As₃P (R-3m, #166) | r2SCAN+D3(BJ) | elastic stiffness constant C44 46.31 GPa | ΔH_mix from the R-3m end members As and P 26.14 meV/atom | VRH Poisson's ratio 0.218 | vL (polycrystal) 4.077 km/s | vt (polycrystal) 2.449 km/s | Debye temperature ΘD from the average sound velocity 294.7 K